First-principles data

1. ceria (CeO2), Si replacing Ce: r2SCAN Bader charge of the Si atom in charge state +4 3.30 e, Bader charge of the Si atom in charge state +3 3.30 e, Bader charge of the Si atom in charge state 0 3.29 e
2. As2Se3 [C2/m], Si in an interstitial position: r2SCAN+rVV10 Bader charge of the Si atom in charge state +4 2.20 e, Bader charge of the Si atom in charge state +2 1.92 e, Bader charge of the Si atom in charge state +1 1.84 e, Bader charge of the Si atom in charge state 0 1.90 e
3. rutile TiO2 [P4_2/mnm], Si replacing Ti: r2SCAN Bader charge of the Si atom in charge state +2 3.34 e, Bader charge of the Si atom in charge state 0 3.32 e
4. ferroelectric orthorhombic ZrO2, Si replacing Zr: r2SCAN (remark: this charge state isn't settled) Bader charge of the Si atom in charge state +4 3.31 e, Bader charge of the Si atom in charge state +2 3.29 e
5. clean GaN(10-10), reaction Si (adatom) + Ga (top layer) → Si (top layer) + Ga (adatom) (incorporation of an adatom), 1.32 nm² cell: r2SCAN+rVV10 Bader charge of the Si atom (as an adatom) 1.09 e, Bader charge of the Si atom (in the top layer) 1.93 e
6. CuAu-ordered Ga0.5Al0.5As, Si replacing Al, alloy with ordered site occupancies: r2SCAN Bader charge of the Si atom in charge state +1 1.23 e
7. anosovite-type Ta3N5, Si replacing Ta, 8f Wyckoff site, 6 N neighbours, mean distance 2.09 Å: r2SCAN Bader charge of the Si atom in charge state +3 3.20 e, Bader charge of the Si atom in charge state -1 3.11 e
8. Si on S's site in free-standing monolayer 1T-HfS2: HSE06 (remark: such sites, shapes and spins missed their lab check) Bader charge of the Si atom in charge state 0 -0.33 e, net spin polarization N_↑ − N_↓ in the -1 charge state 1 Bohr magnetons, nearest-neighbor distance of the Si atom (to Hf) in the -1 charge state 2.58 Å, Bader charge of the Si atom in charge state -1 -0.93 e, net spin polarization N_↑ − N_↓ in the -2 charge state 0.0 Bohr magnetons, nearest-neighbor distance of the Si atom (to Hf) in the -2 charge state 2.55 Å
9. ordered In0.125Al0.875N [Cm], Si in an interstitial position, alloy with ordered site occupancies: r2SCAN Bader charge of the Si atom in charge state +2 1.59 e, Bader charge of the Si atom in charge state -1 -0.57 e, Bader charge of the Si atom in charge state -2 -1.14 e
10. GaInZnO4 [R3m], Si replacing Zn: r2SCAN Bader charge of the Si atom in charge state +2 3.29 e
11. cristobalite-like GeSe2 [I-42d], Si replacing Ge: r2SCAN+rVV10 (remark: this charge state isn't settled) Bader charge of the Si atom in charge state -2 2.22 e
12. B4C [Cm], Si in an interstitial position: r2SCAN Bader charge of the Si atom in charge state +4 2.94 e, Bader charge of the Si atom in charge state +2 2.69 e, Bader charge of the Si atom in charge state -1 2.67 e